We ran GGA-PBEsol on a neutral interstitial hydrogen atom (Hᵢ) in tetragonal AgAl₅ (space group P4/mmm) (simulation box of 24 atoms) (remark: doubtful) and found that its DOS near E_F (about ±0.4 eV) is 0.340 states/eV per atom. When orthorhombic Fe₁₁Si (space group Cmmm) is calculated with DFT-LDA, the DOS near E_F (about ±0.4 eV) is 0.999 states/eV per atom, the spin polarization around the Fermi energy is 19.81 % and the largest on-site spin moment is 2.233 μB. We ran rVV10 on a neutral S vacancy (next to 3 Zr) in ZrMoS2Te2 (space group P3m1) (24-atom cell) and found that its DOS near E_F (about ±0.4 eV) is 0.436 states/eV per atom. We ran GGA-PBEsol on a gallium substitutional on aluminum (Ga_Al) (next to 6 Al, 1 Pt and 7 Rh) in monoclinic Rh₅PtAl₆ (space group C2/m) (1 out of 18) and found that its DOS near E_F (about ±0.4 eV) is 0.316 states/eV per atom. We ran HISS on a neutral palladium vacancy defect (Vac_Pd) (14-fold site) in rhombohedral YPd₄Al₃ (space group R3̄m) (simulation box of 32 atoms) and found that its DOS near E_F (about ±0.4 eV) is 0.323 states/eV per atom. We ran HISS+SOC on a niobium substitutional on tantalum (Nb_Ta) in orthorhombic TaB (space group Cmcm) (doped with 7.14% niobium) and found that its DOS near E_F (about ±0.4 eV) is 0.154 states/eV per atom. When an oxygen substitutional on nitrogen (O_N) (next to 6 Nb) in hexagonal HfTa₂Nb₃N₆ (space group P6̄m2) (1 out of 24) is calculated with HSE, the DOS near E_F (about ±0.4 eV) is 0.140 states/eV per atom. We ran r²SCAN+D3(BJ) on 4Hb-TaS₂ and found that its DOS near E_F (about ±0.4 eV) is 0.512 states/eV per atom. We ran DFT-LDA on tetragonal MgY₂AlN (space group P4/mmm) and found that its DOS near E_F (about ±0.4 eV) is 0.272 states/eV per atom. We ran r²SCAN on a bromine substitutional on oxygen (Br_O) (4-fold site) in tetragonal Ti₄O₅ (space group I4/m) (1 out of 20) and found that its DOS near E_F (about ±0.4 eV) is 0.394 states/eV per atom. When Ca2Mg25Sc18Ru9 (space group Cm) (close pair) is calculated with optPBE-vdW, the DOS near E_F (about ±0.4 eV) is 0.500 states/eV per atom. When a silicon substitutional on arsenic (Si_As) (next to 6 Hf) in trigonal Hf₃ZrBi₂As₂ (space group P3m1) (1 out of 8) is calculated with OFR2, the DOS near E_F (about ±0.4 eV) is 0.370 states/eV per atom. We ran HISS on tetragonal Sr₂PtZn₃Ge₄ (space group P4̄m2) and found that its DOS near E_F (about ±0.4 eV) is 0.291 states/eV per atom. When trigonal Ru₂Co₇Cu₇ (space group P3m1) is calculated with GGA-PBEsol, the DOS near E_F (about ±0.4 eV) is 0.851 states/eV per atom, the spin polarization around the Fermi energy is -39.25 % and the largest on-site spin moment is 1.677 μB. When tetragonal Ti₄MoNi (space group P4/mmm) is calculated with r²SCAN+rVV10, the DOS near E_F (about ±0.4 eV) is 1.320 states/eV per atom. When a neutral Fe vacancy (site 1 of 2) in Fe6AlGe (space group P-6m2) (24-atom cell) is calculated with r²SCAN, the DOS near E_F (about ±0.4 eV) is 0.603 states/eV per atom, the spin polarization around the Fermi energy is -41.16 %, the net magnetic moment of the simulation cell (spin only) is 43.25 μB and the largest on-site spin moment is 2.752 μB. We ran r²SCAN+D3(BJ)-ATM on rhombohedral Ba₈Pd₃Cu (space group R3̄m) and found that its DOS near E_F (about ±0.4 eV) is 0.771 states/eV per atom. We ran SOGGA on YRhP (space group I41md) and found that its DOS near E_F (about ±0.4 eV) is 0.544 states/eV per atom. We ran r²SCAN on a neutral platinum vacancy defect (Vac_Pt) (site 2 of 3) in orthorhombic Co₃Pt₅ (space group Cmmm) (simulation box of 32 atoms) (remark: doubtful) and found that its DOS near E_F (about ±0.4 eV) is 0.816 states/eV per atom, its spin polarization around the Fermi energy is -46.40 % and its net magnetic moment of the simulation cell (spin only) is 33.03 μB. When a germanium substitutional on indium (Ge_In) in hexagonal Nb₄InGaB₂ (space group P6̄m2) (1 out of 4) is calculated with r²SCAN+rVV10, the DOS near E_F (about ±0.4 eV) is 0.310 states/eV per atom. When a silicon substitutional on ruthenium (Si_Ru) in orthorhombic RuB₂ (doped with 12.5% silicon) is calculated with GGA-PBEsol, the DOS near E_F (about ±0.4 eV) is 0.262 states/eV per atom. When hexagonal TiS (space group P6₃/mmc) is calculated with rMS-RPBEl, the DOS near E_F (about ±0.4 eV) is 0.584 states/eV per atom. We ran HSE on a neutral interstitial lithium atom (Liᵢ) in trigonal NbSi₄C₅ (space group P3m1) (simulation box of 70 atoms) and found that its DOS near E_F (about ±0.4 eV) is 0.130 states/eV per atom. When a neutral tungsten vacancy defect (Vac_W) (site 2 of 2) in orthorhombic TaNbW₂Co₁₂ (space group Pmm2) (simulation box of 32 atoms) is calculated with r²SCAN+rVV10, the DOS near E_F (about ±0.4 eV) is 0.735 states/eV per atom, the spin polarization around the Fermi energy is -47.82 %, the net magnetic moment of the simulation cell (spin only) is 17.62 μB and the largest on-site spin moment is 1.409 μB.